Simulation summary

With optB88-vdW, we obtain for V2AsP in Amm2 a DOS near E$_{F}$ (about ±0.4 eV) of 0.822 states/eV per atom and a VP–VAs mixing energy (P63/mmc endmembers as reference) of 8.920 meV per atom.

Calculations on a 2D slab of BP in #187 (4 layers) with LDA (remark: doubtful) yield an E$_{vac}$ − E$_{VBM}$ of 5.35 eV.

With PBEsol, we obtain for the (010) surface of LiTaO3 in Cmcm (15.0 Å film) a work function φ of 5.36 eV.

With PBEsol, we obtain for the (1 1 1) surface of L12 Pt$_{3}$Ti in #221 (4.5 Å film) a calculated band gap of 0.00 eV.

With PBE, we obtain for a (010)-oriented film of O$_{2}$Zr (about 8 Å thick, with Hf for the outermost Zr) an E$_{vac}$ − E$_{CBM}$ of 1.92 eV.

Calculations on the neutral point defect V$_\text{Ta}$ in C$_{3}$HfNbTa in #156 (24-atom cell) with rev-vdW-DF2 yield a DOS near E$_{F}$ (about ±0.4 eV) of 0.286 states/eV per atom.

Calculations on a neutral V-on-Hf antisite (site 2 of 2) in Hf2TiVO8 in Pm (24-atom cell, from the pure elements) with PBE (remark: doubtful) yield a ΔE$_{f}$ of 3.65 eV.

Calculations on N$_{2}$TiZr in #166 with PBEsol yield a lattice parameter a of 3.108 Å and a c of 15.16 Å.

With PBE+D3, we obtain for a sheet of SnGeSe4 in C2/m (2 layers) an E$_{vac}$ − E$_{VBM}$ of 5.69 eV.

Calculations on the point defect Ga$_\text{Zn}$ in CuO$_{2}$Zn in #115 (under +1% of biaxial strain in the (001) plane, 12.5% Ga) with LDA yield a DOS near E$_{F}$ (about ±0.4 eV) of 0.563 states/eV per atom.

With PBE, we obtain for the neutral point defect C$_\text{N}$ in CN$_{2}$Ti$_{3}$ in #164 (24-atom cell, from the pure elements) a ΔE$_{f}$ of 1.53 eV.

With PET-MAD-S 1.6 (machine-learned potential), we obtain for F$_{2}$Sn in #225 an incompressibility of 82 GPa. In experiments on F2Sn (monoclinic, C2/c), the bulk modulus is 17.19 GPa (single crystal, 293 K, adiabatic, Hill average of single-crystal constants, ultrasonic pulse).

Calculations on a 2D slab of S$_{2}$Se$_{2}$SiSn in #6 (1 layer) with HSE06 yield a calculated band gap of 0.87 eV.

Calculations on the point defect Sb$_\text{Cd}$ in defect chalcopyrite Al$_{2}$CdTe$_{4}$ (1 in 5) with HSE06 yield a calculated width of the largest electronic gap close to E$_{F}$ of 0.873 eV, a calculated HOMO-LUMO gap of 0.753 eV, a total spin magnetic moment of the cell of 1 μB and a maximum site-projected spin moment of 0.217 μB.

With PBEsol, we obtain for the (1 0 0) surface of Cu$_{3}$Ni$_{2}$ in #12 (7.2 Å film) a work function φ of 4.89 eV.

With PBEsol+D3(BJ), we obtain for the (0 1 0) surface of Cd$_{3}$Se$_{4}$Zn in #8 (8.4 Å film) an E$_{vac}$ − E$_{CBM}$ of 3.97 eV.